Simulation summary

tetragonal BeCN2 (space group I-42d, #122), (1 1 0) surface, 10.9 Å film by HSE06 -> calculated VBM–CBM gap 5.78 eV
cubic Rh6Hf2C (space group Fm-3m, #225), (1 1 1) surface, 13.7 Å film by r2SCAN -> density of states within about 0.2 eV of the Fermi energy 0.868 states/eV per atom
LaCr2Ge2C (space group P4/mmm) by PBEsol -> density of states within about 0.4 eV of the Fermi energy 0.716 states/eV per atom, spin polarization near EF 3.02 %, highest spin magnetic moment among all atomic sites 0.537 Bohr magnetons
monoclinic Ga2AlMn6B6 (space group C2/m, #12) by r2SCAN (remark: doubtful: it includes the strain energy of another functional's geometry) -> E_mix (ref. Mn2AlB2 and Mn2GaB2, both Cmmm) 16.55 meV/atom
hexagonal Cu2CaSi (space group P63/mmc, #194) by r2SCAN -> calculated VBM–CBM gap 0.00 eV
tetragonal AuPtCa4 (space group P4/mmm, #123), (1 0 1) surface, 8.1 Å film by mBEEF -> calculated VBM–CBM gap 0.00 eV
tetragonal Ga2Cu2NiPdZr2 (space group P-4m2, #115), neutral nickel-on-gallium antisite defect (Ni_{Ga}), 32-atom cell by PBEsol -> density of states within about 0.4 eV of the Fermi energy 0.482 states/eV per atom
tetragonal Ni2PdIrSi2 (space group P4mm, #99), bismuth on the silicon site (Bi_{Si}) (next to 1 Ir, 4 Ni and 4 Pd), 1 in 8 by r2SCAN -> density of states within about 0.4 eV of the Fermi energy 0.346 states/eV per atom
monoclinic ordered Zr0.5Ti0.5S2 (space group P2/m, #10), ultrathin sheet, 1 layer by r2SCAN+D3(BJ) -> CBM depth below vacuum 5.70 eV
Sc2Ag2C, (11-20) film, about 10 Å thick (on the ordered crystal's own axes) by PBEsol -> density of states within about 0.2 eV of the Fermi energy 0.521 states/eV per atom
RbAuS2O8 (space group P-1), neutral Au interstitial, 36-atom cell by r2SCAN -> total spin moment per cell 1 Bohr magnetons, highest spin magnetic moment among all atomic sites 0.501 Bohr magnetons
monoclinic Mn2CdBr6 (space group C2/m, #12), ultrathin sheet, 1 layer by r2SCAN+rVV10 -> highest spin magnetic moment among all atomic sites 4.520 Bohr magnetons